Simulation summary

Task: estimate the r2SCAN+D3(BJ) result for a nanosheet of GeP [P-3m1, No. 164] (1 layer).
Answer: electron affinity 4.42 eV

Task: estimate the PBEsol result for the (10-10) surface of SrZnO2 [P3121] (16.3 Å film).
Answer: electron affinity 2.28 eV

Q: What does HSE12 give for the (100) surface of Rb2BaSn2Se4 [C2/m] (8.1 Å film)?
A: The electron affinity is 2.97 eV.

Q: What does HSE06+D3(BJ) give for a nanosheet of ordered W$_{0.4}$Mo$_{0.6}$S$_{1.2}$Se$_{0.8}$ [Cm, No. 8] (2 layers)?
A: The electron affinity is 3.93 eV.